Calculated properties

| Formula | Space group | Theory | Result |
|---|---|---|---|
| Heusler Rh₂MnSi | - | r²SCAN | Js 1.11 T; spin polarization at EF 85 % |
| TlPbNpBr6 | P-31c | r²SCAN+U | Js 0.13 T |
| KV₅Se₈ | Cm, no. 8 | r²SCAN | Js 0.39 T |
| Ag₂NbF₈ | C2/m, no. 12 | r²SCAN+rVV10 | Js 0.074 T; spin polarization at EF -100 % |